Calculated properties

- rutile hafnia: DFT (PBEsol) formation energy -3.51 eV/atom [experiment: HfO2 (monoclinic, P21/c): formation enthalpy = -1144.7 kJ/mol, or -3.9547 eV/atom (298 K)]
- Hf2V4C5 in R-3m: PET-OMat-S (machine-learned potential) formation energy -0.57 eV/atom
- NbHfB2 in Pmn21: DFT (r2SCAN) formation energy -0.83 eV/atom
- SbGa2P2As in Imm2: DFT (LDA) formation energy -0.05 eV/atom
- CdTiSb2 in R3m: PW91 (remark: doubtful: it includes the strain energy of another functional's geometry) formation energy 0.13 eV/atom
- BaGe (barium monogermanide) in Cmcm: DFT (PBEsol) (remark: doubtful: it includes the strain energy of another functional's geometry) formation energy -0.62 eV/atom
- Ru2VTa in P4/mmm: PET-OMat-S (machine-learned potential) formation energy -0.28 eV/atom
- Pb3BPO3 in P63/mmc: r²SCAN+rVV10 formation energy -1.24 eV/atom